First-principles data

HSE06 gives the Ca(Ga)–In(Ga) complex in monoclinic gallium sesquioxide (charge +1, spin 1, on the Ga site with 6 O at a mean 2.00 Å and the Ga site with 6 O at a mean 2.00 Å, about C1 symmetry, nucleus: Ga with 6 O at 1.92 to 2.08 Å, 2.08 Å from the atom with the most spin) (remark: the isotropic part lacks core polarization) a principal ⁶⁹Ga hyperfine value (smallest in size) of -20.0 MHz, a principal ⁶⁹Ga hyperfine value (middle in size) of -20.5 MHz and a principal ⁶⁹Ga hyperfine value (largest in size) of -21.0 MHz. HSE06 predicts that the As(N)–Be(Ga) complex in gallium mononitride (GaN) (charge 0, spin 1/2, about Cs symmetry, nucleus: Ga with 3 N at 1.92 to 1.94 Å and 1 As at 2.30 Å, 2.3 Å from the atom with the most spin, mean of 2 alike) (remark: the isotropic part lacks core polarization) has a principal ⁶⁹Ga hyperfine value (smallest in size) of -21.8 MHz, a principal ⁶⁹Ga hyperfine value (middle in size) of -38.0 MHz and a principal ⁶⁹Ga hyperfine value (largest in size) of -39.1 MHz.